Computed values

## NiAl (space group Pm-3m), randomly placed Ga atoms on Al sites, 6.1 per 100 lattice sites, or 12% of the Al sites
r2SCAN on PBEsol geometries results
density of states at the Fermi level: 0.38 states/(eV atom)

## bare zinc-blende ZnS(110), O atom (bonded to H and C, and to Zn of the surface; donating an H bond to S) of intact adsorbed MeOH, surface concentration Γ = 0.82 nm⁻²
PBEsol ΔSCF on r2SCAN+rVV10 geometries results
remark: its lab check passed, but had no case like this
core-level O 1s binding energy (from the vacuum level of the adsorbate-free surface, calibrated to one measured line): 538.82 eV

## perovskite-phase SrTiO3 with Ca occupying 6 of the Sr sites and Hf occupying 6 of the Ti sites in 8 formula units, space group P1, single quasi-random configuration, relaxed stress-free cell, referred to pseudocubic axes a ≤ b ≤ c
GGA-PBEsol results
remark: the same calculation in r2SCAN+rVV10 missed its lab check; the perovskite cell's tilts and polarity may come from its cation order; the cell is polar, so this may be a frozen ferroelectric's response; omits the quantum motion that keeps real SrTiO3 non-polar
soft-mode frequency along a: 68 cm-1
soft-mode frequency along b: 184 cm-1
soft-mode frequency along c: 182 cm-1
soft-mode share of the ionic permittivity along a: 0.15
soft-mode share of the ionic permittivity along b: 0.15
soft-mode share of the ionic permittivity along c: 0.07

## m-hafnium oxide, Y_Hf–Y_Hf, charge -1, spin 1/2, about C1 symmetry, nucleus: Y with 7 O at 2.17 to 2.34 Å, part of the defect, 2.33 Å from the atom with the most spin
HSE results
remark: a lower, rearranged state exists; the isotropic part lacks core polarization
principal ⁸⁹Y hyperfine value (smallest in size): 3.97 MHz
principal ⁸⁹Y hyperfine value (middle in size): 4.10 MHz
principal ⁸⁹Y hyperfine value (largest in size): 4.46 MHz

## c-boron phosphide, Cr_B, q = -1, defect density 1×10²⁰ cm⁻³, without phonon-carrier scattering
HSE06 (partly with r2SCAN force constants) + T-matrix and Boltzmann transport results
remark: the same calculation in r2SCAN missed its lab check on dopants that give free carriers; from a small supercell, whose images affect the defect strongly
lattice thermal conductivity at 300 K (with only the defect's mass change): 233 W/(m K)
lattice thermal conductivity at 300 K (with only the defect's force-constant change): 242 W/(m K)

## amorphous Ga-Zn-O with Ga:Zn = 5:1, Ga atom (bonded to 4 O and 1 H; to 4 O without the defect; 1.81 Å from the defect) at interstitial H (charge -1; as H on metal; nearest metals Ga at 1.7 Å, Ga at 1.8 Å, Ga at 2.8 Å, Ga at 3.0 Å and Ga at 3.6 Å)
r²SCAN results
remark: such values missed their lab check; a learned potential made the glass; usually not the lowest form at this charge; includes a lasting rearrangement of the glass; the sign means little, as η is near 1
quadrupole coupling C_Q of ⁷¹Ga: 14.7 MHz
field-gradient asymmetry η: 0.99

## gaseous Sn(dmae)2, name: bis(2-dimethylaminoethoxo)tin
G0W0@ωB97X-D3(BJ)//ωB97X-D3(BJ) results
remark: not checked against measurements
binding energy of occupied level 20 (counted from the highest, with levels of like energy grouped): 28.5 eV
binding energy of occupied level 21 (counted from the highest, with levels of like energy grouped): 29.1 eV
binding energy of occupied level 22 (counted from the highest, with levels of like energy grouped): 29.4 eV

## the reaction Co(iPr-amd)2* → Co(CH3CH(CH2)NC(CH3)NCH(CH3)CH3)(iPr-amd)* + H* on Co/Si-terminated CoSi(100) precovered with 5.1 Cl per nm², 1.56 nm² cell, iPr-amd: N,N'-diisopropylacetamidinate
rev-vdW-DF2 results
remark: this method missed its lab check on clean surfaces' barriers; the surface itself rearranges; the layer rearranges into a higher form than its reference, and a lower one may exist; the clean surface was searched harder than the layer; it binds differently on the clean surface
energy of the transition state less that on the clean surface, both relative to the gas: 3.45 eV